[PBEsol on HSE06 geometries] gallium(III) nitride, (Vac_{Ga}–Mn_{Ga}) defect complex, charge +2, spin 5/2, about Cs symmetry, nucleus: Mn with 4 N at 1.68 to 1.87 Å, part of the defect and with the most spin (remark: transition-metal guests' couplings missed their lab check; a state with opposed spins is lower; the ground state is unsure; not a gapped ground state in this method; the orbital term is left out, and may be large): A_iso(⁵⁵Mn) = -34.0 MHz, axial hyperfine constant b(⁵⁵Mn) (A∥ = A_iso + 2b) = -13.5 MHz
[RPBE] Σ3 (112)[1-10] symmetric tilt grain-boundary diffusion of the substitutional Ti–vacancy pair, vacancy on Ru sites, in CsCl-type RuAl (remark: not checked against measurements; the defect's lowest form includes an antisite, and might come apart; not relaxed in its magnetic state): point-defect segregation energy from bulk RuAl (negative if exothermic) = -0.82 eV
[r2SCAN+rVV10] polar orthorhombic (Pca21) Hf0.5Zr0.5O2 with Ba on 3.12% of the cation sites and compensating vacancies on 1.56% of the O sites, uniform switching with polar-spacer interchange, (001) film, ε_biax = -1%, one quasirandom Zr16Hf15BaO63 cell (remark: not checked against measurements): activation barrier for ferroelectric switching = 74.2 meV per formula unit, ΔE between final and initial polarization states, E_final − E_initial, with dopants kept on their original sites = 33.7 meV per formula unit, Ps = ΔP/2 along the c axis = 52.2 μC/cm2
[r2SCAN on r2SCAN+rVV10 geometries] SiO2(101) (α-cristobalite, 4.9 OCH3 nm⁻²), In atom (in C2H6In; bonded to 2 C, and to O of the surface) of reacted InMe3 (split into C2H6In (on O) and C2H6 (with CH3 from the slab, with no bond to the surface)), adsorbed at a surface density of 0.61 × 10¹⁴ per cm² (remark: other products may be lower): atoms-in-molecules (AIM) charge on In in the ground state = 1.44 e, final-state partial charge on In from Bader analysis, including the charge of the core hole = 1.84 e, ΔN_Bader of the adsorbate (core-hole state minus ground state, overestimates charge transfer) = 0.26
[optB88-vdW//rev-vdW-DF2] elementary step CH3CHCHC* → CH2CHCHC* + H* on the Al/Cu-terminated η2-CuAl(001) surface, with cell axes ordered b < c < a (remark: not checked against measurements): reaction energy with each species adsorbed separately = -0.08 eV
[LAK on r2SCAN geometries] amorphous multicomponent oxide with In, Ga and Zn cations in a mole ratio of 5:1:6, O atom (bonded to 3 In and 1 Zn at 2.08 to 2.30 Å), quenched structure 5, no defects (remark: such values missed their lab check; a learned potential made the glass): ¹⁷O NMR quadrupolar coupling parameter C_Q = 3.97 MHz
[rev-vdW-DF2//r2SCAN+rVV10] a-Si2N2O (1.7 NH2 nm⁻², 3.4 OH nm⁻², 3.4 NH nm⁻²), etch step (*N)(*O)2Si(NH2) + HF(g) → (*N)(*O)SiF(NH2) + *OH (HF breaking the Si-O back bond, with a neighbouring group of the surface as the proton's relay), at the Si atom initially bonded to two O (1.63, 1.64 Å) and two N (1.71, 1.72 Å), 1.63 Å bond cleaved, 1.18 nm² surface cell (remark: not checked against measurements; one patch of a glass that a learned potential made; one site of one small amorphous model; the surface is metastable, as it has a lower form): E_ads of the reactant (negative if bound) = -0.94 eV, reaction energy E_rxn of product formation at the best site located, referenced to infinitely separated reactants = -0.49 eV
[PBEsol ΔSCF on r2SCAN geometries] gallium(III) phosphide, (Vac_{P}–Mg_{Ga}) defect complex, charge 0, atom: Mg with 3 P at 2.49 to 2.51 Å, part of the defect (remark: such values missed their lab check, which had only other elements; one k-point can split like atoms by about 0.3 eV; the frozen core may make Mg's shifts 10 to 20% too large): Mg 2p binding energy minus that of magnesium substituting for gallium in charge state -1 = 1.09 eV
[HSE06 on r2SCAN geometries] amorphous Ga-Zn-O with Ga:Zn = 1:5, O atom (neighbours Zn at 1.84 Å (which has 4 O), Zn at 1.88 Å (4 O), Zn at 1.89 Å (4 O); 3.08 Å from the defect) at an O vacancy holding two H (charge 0; as two H on metals; the missing O was bonded to 4 Zn; nearest metals Zn at 2.0 Å, Zn at 2.1 Å, Zn at 2.4 Å, Zn at 2.8 Å and Zn at 2.9 Å) (remark: such values missed their lab check; a learned potential made the glass; includes a lasting rearrangement of the glass): ¹⁷O NMR quadrupolar coupling parameter C_Q = 5.15 MHz, η (EFG) = 0.33
[HSE06] α-Al2O3 (R-3c), Ni on Al's site, charge 0, spin 1/2, about C1 symmetry, nucleus: Ni with 6 O at 1.87 to 2.01 Å, part of the defect and with the most spin (remark: transition-metal guests' couplings missed their lab check; much of the isotropic part may be the PAW potential's error; the orbital term is left out, and may be large): isotropic ⁶¹Ni hyperfine interaction = 76.3 MHz
[r2SCAN on HSE06 geometries] diamond cubic Si (Fd-3m), In on Si's site next to Pt on Si's site, charge 0, spin 1/2, about Cs symmetry, nucleus: Si with 3 Si at 2.32 to 2.34 Å and 1 In at 2.54 Å, 6.22 Å from the atom with the most spin (remark: the isotropic part lacks core polarization): ²⁹Si isotropic hf coupling (Axx + Ayy + Azz)/3 = -24.0 MHz, ²⁹Si anisotropic HFCC A_aniso (A∥ = A_iso + 2A_aniso) = -7.09 MHz
[LDA] bilayer of BiTeI (I-Bi-Te from the bottom) on BiTeI (Te-Bi-I from the bottom) sliding from AbC AbC to AbC BcA stacking, stacking listed bottom to top, anions in uppercase (remark: not checked against measurements): cell parameter a (kept at the isolated-layer value) = 4.281 Å, energy barrier for sliding out of AbC AbC stacking = 22.10 meV per unit cell, sliding energy barrier per unit area, starting from AbC AbC stacking = 1.392 meV Å⁻², barrier for layer sliding away from the AbC BcA registry = 15.38 meV per unit cell, peak interlayer shear stress out of AbC AbC stacking = 277 MPa